Simulation summary

With TPSS, we obtain for a gold-on-palladium substitution (AuPd) in cubic palladium diarsenide [Pa-3] (sublattice concentration 1/8) an electronic DOS in a window of about ±0.4 eV centered on the Fermi energy of 0.276 states/eV per atom. With DFT-PBEsol, we obtain for the (10-10) trigonal Ca2F6Sr surface [P-3m1] (thickness t = 6.8 Å) an ionization potential of 7.59 eV. Calculations on a sheet of ScSbSe2Te with hybrid DFT (HSE06) (remark: doubtful) yield an electron affinity χ of 3.90 eV. Calculations on the (100) tetragonal Ge2IrNi3Si2 surface [I4mm] (thickness t = 9.3 Å) with DFT (r2SCAN) yield an electronic DOS in a window of about ±0.2 eV centered on the Fermi energy of 0.388 states/eV per atom.